Computed values

At the PBEsol level, a thin (001)-oriented layer of Zn3In (with a thickness of about 8 Å) shows a DOS within ~0.2 eV of EF of 0.329 states/eV per atom.

According to HSE06, W substituting for Al (6-fold site) in delta-Pd2Al3 (P-3m1) (5.56% W) has a DOS within ~0.4 eV of EF of 0.287 states/eV per atom.

According to r2SCAN, a Ga-for-Al substitution (Ga_Al) in Rh3CuAl2 (P4/mmm) (1 of 8 replaced) has a DOS within ~0.4 eV of EF of 0.544 states/eV per atom.

At the r2SCAN level, Sc2Zn3Si (Fmmm) shows a DOS within ~0.4 eV of EF of 0.519 states/eV per atom.

According to HSE06, a (11-20) slab of Au3Zn (P-6m2) (film 8.7 angstroms in thickness) (remark: doubtful: it includes the strain energy of another functional's geometry) has a surface formation energy of 0.89 J/m^2.

At the LDA level, a (10-11) slab of Ag2Cu2In (R-3m) (film 7.5 angstroms in thickness) shows a WF of 4.24 eV.

At the HSE06 level, HfVAu4 (P4/mmm) shows a DOS within ~0.2 eV of EF of 0.284 states/eV per atom, a spin polarization around the Fermi energy of 29.97 % and a largest local magnetic moment (spin contribution) of 2.296 μB.

According to HSE06, Fr5BrClI3 (Cm) has a calculated energy band gap of 4.49 eV.

According to PBE0-1/3, Sn4Hg2SeS2Te3 (Pm) (remark: doubtful: it includes the strain energy of another functional's geometry) has an energy relative to the composition-weighted average of Sn4Hg2S3Te3 and Sn4Hg2Se3Te3 in their Pm forms of 3.213 meV per atom.

At the r2SCAN+SOC level, an Ag-for-In substitution (Ag_In) in Sc2Pd4ZnIn (R-3m) (1 of 4 replaced) shows a DOS within ~0.4 eV of EF of 0.528 states/eV per atom.

At the r2SCAN level, a Ge-for-Si substitution (Ge_Si) (4-fold site) in Y2Ni4AlSi3 (C222) (1 of 9 replaced) shows a length of lattice vector a of 5.585 angstrom, a lattice parameter b of 5.599 angstrom, a cell length c of 9.636 angstrom, an average distance from the dopant site to its 4 nearest neighbors of 2.420 angstrom and a per-atom volume change ΔV/V0 of 0.553 %.

According to r2SCAN, a (110) slab of Nb2CrMn (Fm-3m) (film 10.8 angstroms in thickness) has a net magnetization of 0.52 μB/atom.

At the PBEsol level, Rb4TeSSe4 (Cm) shows a polycrystalline longitudinal sound velocity of 2.624 km/s, a S-wave velocity of the polycrystalline material of 1.495 km/s and a Debye temperature (elastic) of 154.5 K.

According to PBEsol, a (001) slab of Sc2SbSe (Pnma) (film 6.7 angstroms in thickness) has a surface formation energy of 1.37 J/m^2.

According to HSE12s, the (010) surface of AuAsTe4 (C2/m) (6.3 Å film) (remark: doubtful: this k-mesh is coarse for a metal) has an EA of 4.99 eV.

At the r2SCAN+rVV10 level, a (100) slab of Fe2ZnAl (I-4m2) (film 7.2 angstroms in thickness) shows a DOS within ~0.2 eV of EF of 0.632 states/eV per atom, a spin polarization around the Fermi energy of -43.17 % and a largest local magnetic moment (spin contribution) of 2.950 μB.